Crystal  Symmetry  Functional  Net magnetic moment [μB per atom]
FeCaOS  P21  PBEsol  0.00